Computed values

With r2SCAN, we obtain for Mn diffusing by the vacancy mechanism in MoC [P-6m2, hexagonal] (substitutional on the Mo site, paired with V_Mo) (remark: not checked against measurements; activation energies built on it missed their lab check) a migration energy in the (001) plane of 2.78 eV, an upper-bound activation energy for migration in three dimensions of 3.32 eV and a peak energy of the highest impurity–vacancy exchange step, measured from the most strongly bound impurity–vacancy pair of 2.04 eV.
With r2SCAN, we obtain for Mg diffusing by the vacancy mechanism in Ni2Al3 [P-3m1, trigonal] (starting from Mg_Ni + V_Ni, lowest-energy pair with Mg moved to the Al site) (remark: not checked against measurements; an upper bound; activation energies built on it missed their lab check) a migration energy in the (001) plane of 2.42 eV, an upper-bound activation energy for migration in three dimensions of 3.26 eV and a peak energy of the highest impurity–vacancy exchange step, measured from the most strongly bound impurity–vacancy pair of 1.49 eV.
With r2SCAN, we obtain for migration of the Ca interstitial in Ta4N5 [I4/m, tetragonal] (remark: not checked against measurements) a barrier to long-range 3D migration of 5.04 eV and a dissolution energy of Ca at the rate-limiting saddle point (reference: bulk calcium) of 5.32 eV.
With PBEsol on r2SCAN geometries, we obtain for Sc migration by the vacancy mechanism in ZrSi2 [Cmcm] (on Zr's site, paired with a vacancy of Zr, axes c < a < b) (remark: not checked against measurements; activation energies built on it missed their lab check) a migration energy along [100] of 5.19 eV, an upper bound on the migration barrier within the (010) plane of 5.39 eV, an upper-bound activation energy for migration in three dimensions of 5.64 eV and a peak energy of the highest impurity–vacancy exchange step, measured from the most strongly bound impurity–vacancy pair of 5.13 eV.
With RPBE on r2SCAN geometries, we obtain for Os diffusing by the vacancy mechanism in HfC [Fm-3m, cubic] (substitutional on the Hf site, paired with V_Hf) (remark: not checked against measurements; a lower path may be missing; activation energies built on it missed their lab check) a barrier to long-range 3D migration of 5.18 eV and a peak energy of the highest impurity–vacancy exchange step, measured from the most strongly bound impurity–vacancy pair of 5.06 eV.
Calculations on Nb diffusing by the vacancy mechanism in ScAl [Pm-3m, cubic] (substitutional on the Sc site, paired with V_Sc) with optB86b-vdW on r2SCAN geometries (remark: not checked against measurements; the whole cell distorts, so it may depend on the cell's size; activation energies built on it missed their lab check) yield a barrier to long-range 3D migration of 1.66 eV and a peak energy of the highest impurity–vacancy exchange step, measured from the most strongly bound impurity–vacancy pair of 1.66 eV.
With PBEsol, we obtain for migration of the Cl interstitial in ZB GaAs (path: the lowest for long-range travel, charge -1) an E_mig of 0.78 eV.
With PBEsol on r2SCAN geometries, we obtain for Cd diffusing by the vacancy mechanism in Rh [Fm-3m, cubic] (substitutional on the Rh site, paired with V_Rh) (remark: not checked against measurements) a barrier to long-range 3D migration of 2.05 eV, a peak energy of the highest impurity–vacancy exchange step, measured from the most strongly bound impurity–vacancy pair of 0.95 eV and a vacancy–solute binding energy, positive for attraction of 0.31 eV.
Calculations on Li diffusing by the vacancy mechanism in RuSi [Pm-3m, cubic] (substitutional on the Si site, paired with V_Si) with PBEsol on r2SCAN geometries (remark: not checked against measurements; activation energies built on it missed their lab check) yield a barrier to long-range 3D migration of 2.25 eV and a peak energy of the highest impurity–vacancy exchange step, measured from the most strongly bound impurity–vacancy pair of 2.25 eV.
Calculations on Fe diffusing by the vacancy mechanism in Au [Fm-3m, cubic] (substitutional on the Au site, paired with V_Au) with PBEsol on r2SCAN geometries (remark: not checked against measurements) yield a barrier to long-range 3D migration of 0.95 eV, a peak energy of the highest impurity–vacancy exchange step, measured from the most strongly bound impurity–vacancy pair of 0.95 eV and a vacancy–solute binding energy, positive for attraction of 0.01 eV.
With r2SCAN, we obtain for W migration by the interstitial mechanism in Mo3Si [Pm-3n] (remark: not checked against measurements) a barrier to long-range 3D migration of 1.52 eV, a dissolution energy of W at the rate-limiting saddle point (reference: bulk tungsten) of 9.37 eV, an E_int − E_min, with E_int for the true interstitial and E_min for the lowest-energy form, on a host site of 0.81 eV and an Em for the direct interstitial mechanism, solute never residing on a host site of 1.07 eV.
With r2SCAN, we obtain for Pt diffusing by the vacancy mechanism in Ni3Si [Pm-3m, cubic] (substitutional on the Ni site, paired with V_Ni) (remark: not checked against measurements; an upper bound; activation energies built on it missed their lab check) a barrier to long-range 3D migration of 1.24 eV and a peak energy of the highest impurity–vacancy exchange step, measured from the most strongly bound impurity–vacancy pair of 1.12 eV.
With PBEsol, we obtain for diffusion of the interstitial O along the coincidence interface of tetragonal MoSi2(110) with N-terminated wurtzite AlN(000-1) (near-coincidence 4:9 cell, rotated through 0.1°, AlN layer under -2.8% and -3.1% in-plane strain) (remark: the same calculation in r2SCAN missed its lab check; an idealized interface) a migration barrier along [-111] of 1.18 eV, an Em in the plane, perpendicular to [-111] of 1.18 eV, an excess migration barrier over bulk for the easiest direction of 0.31 eV and a migration barrier in the easiest direction minus the bulk's, plus the segregation energy of -3.80 eV.
Calculations on diffusion of the interstitial O in bulk CoSi2 with RPBE (remark: the same calculation in r2SCAN missed its lab check) yield an E_mig of 0.88 eV.
With PBEsol, we obtain for diffusion of the pair of substitutional W and a vacancy on Al sites in bulk Al3Sc (remark: the same calculation in r2SCAN missed its lab check) an E_mig of 2.22 eV.
With optB86b-vdW on r2SCAN geometries, we obtain for Zr diffusing by the vacancy mechanism in AuAl2 [Fm-3m, cubic] (substitutional on the Al site, paired with V_Al) (remark: not checked against measurements; activation energies built on it missed their lab check) a barrier to long-range 3D migration of 0.88 eV and a peak energy of the highest impurity–vacancy exchange step, measured from the most strongly bound impurity–vacancy pair of 0.59 eV.